r2SCAN+SOC run on ordered Hf₁.₇₅Ti₀.₂₅N in Imm2 (remark: doubtful: the cell and its end members may not have kept one structure) finished: mixing energy relative to Ti₂N and Hf₂N in the P42/mnm structure = 17.27 meV per atom